With GGA-PBE, we obtain for Cd1 Hg1 Se1 Te1 (space group R3m) (under 3 GPa pressure) a volume per atom of 31.1 Å³ per atom.